{"compound": "In-doped wurtzite AlN with In on 8.33% of cation sites, confined to alternate (0001) planes", "system": "Al₄₄In₄N₄₈ periodic cell, no epitaxial constraint, relaxed lattice", "method": "PBEsol", "remark": "the same calculation in r2SCAN+rVV10 missed its lab check", "εxx^∞ (x ⊥ c)": 4.76, "out-of-plane optical dielectric constant (parallel to c)": 5.00}
{"compound": "gas-phase reaction Mg(OMe)2 → MgH(OMe) + HCHO", "method": "PBE0-D3(BJ)", "remark": "not checked against measurements; the saddle lies below the separated products", "enthalpy of activation at 298 K (one step) [kJ/mol]": 165.3, "single-step entropy of the transition state relative to the reactants at 298 K and 1 bar [J/(mol K)]": 18}
{"compound": "first transition state in the aqueous cleavage of the P-O bond of PO(OH)2-OPO(OH)2 (a cluster model of phosphosilicate glass) by HF with H3O⁺", "system": "3 further explicit waters, etchant at 1 mol/L, its parts already together, associative path; at this point: P-F forms and 3 H transfers", "method": "B3LYP-D4/C-PCM", "P–O(leaving group) distance [Å]": 1.708, "magnitude of the imaginary frequency ν‡ [cm⁻¹]": 499, "r(P–F, forming) [Å]": 1.824, "∠(incoming group···central atom–leaving group) [deg]": 170}
{"compound": "m-HfO₂", "system": "Hᵢ, ground-state configuration along the migration path", "method": "PBEsol", "remark": "a rival form or path lies close; not checked against measurements", "lowest of the three principal elastic dipole components, charge +1, Fermi level pinned to the VBM (positive = lattice dilation) [eV]": -2.5, "elastic dipole P_mid (intermediate eigenvalue, positive for outward expansion of the crystal), charge +1, EF = VBM [eV]": -0.1, "largest eigenvalue of the defect force-dipole tensor at charge +1, with the Fermi level at the valence band edge (positive when the defect expands the lattice) [eV]": 4.5}
{"compound": "F-covered α-cristobalite SiO₂(101), 4.9 F per nm²", "system": "ligand transfer F* + HCl → Cl* + HF, which hands Cl to a top Si atom (originally bonded to 3 O and 1 F), 1.63 nm² supercell", "method": "ωB97M-V//r2SCAN+rVV10", "remark": "not checked against measurements", "E_ads of the reactant prior to reaction (more negative = stronger binding) [eV]": -0.20, "reaction energy from the separated reactants to the separated products [eV]": 0.50, "energy of the adsorbed product state with respect to the separated reactants [eV]": 0.30, "E_des(product) [eV]": 0.20}
{"compound": "the gas-phase reaction Hf(iBu)(OMe)3 → Hf(OMe)3 + iBu", "method": "CCSD(T)//PBE0-D3(BJ)", "remark": "not checked against measurements", "bond dissociation enthalpy, ΔH_298 [kJ/mol]": 305.7}
{"compound": "surface reaction CH₃CHNCH₃_ads → CH₃CNCH₃_ads + H_ads on single-crystal Ru(101̄1)", "method": "RPBE//rev-vdW-DF2", "forward activation barrier from the adsorbed reactant [eV]": 0.02, "transition-state energy referenced to the vapour-phase reactant [eV]": -0.79}
{"compound": "the gas-phase reaction HfCl4 + Si(OH)(OSiH3)3 → Hf(OH)Cl3 + SiCl(OSiH3)3", "system": "second reactant: a molecular model of a lone silanol; surface modeled: silica", "method": "PW6B95-D3(BJ)//ωB97X-D3(BJ)", "remark": "not checked against measurements", "ΔH_rxn at 298 K [kJ/mol]": 25.1}